According to RPBE at r2SCAN's lattice, a Mg atom occupying a Zn lattice site (Mg_Zn) in monoclinic InGaZnO₄ (IGZO) in #10 (Ga and Zn ordered in rows, charge 0, Cs symmetry, atom: the defect's Mg, with 5 O as neighbours) has an Einstein frequency along the stiffest axis (all other atoms fixed) of 417 1/cm.

According to ωB97M-V//r2SCAN+rVV10 with a CCSD(T) cluster correction, the reaction Si-H* + SiMe3(NC4H8) → Si-SiMe3* + pyrrolidine (ligand exchange on a hydrogen-ended surface) on H-passivated Si(100)-(2×1), each dimer atom bonded to one H (1.18 nm² cell) (remark: not checked against measurements) has an adsorption energy before reaction (negative if bound) of -0.60 eV, a reaction energy from separated reactants to separated products of 0.12 eV, an energy change from separated reactants to products still adsorbed on the surface of -0.31 eV and a desorption energy of the gaseous product of 0.43 eV.